* Co4NiPt (C2): r2SCAN size of the spin polarisation at Fermi level 68 %, lead of parallel spins over the best other order 25.9 meV per magnetic atom